{"formula": "Hf2Zr2C3N", "sg": "R3m", "case": "neutral C vacancy (next to 6 Hf), 32-atom cell", "xc": "DFT-PBEsol", "average displacement of first-nearest-neighbor atoms away from the defect site [angstrom]": 0.067, "largest host-atom relaxation distance [angstrom]": 0.080}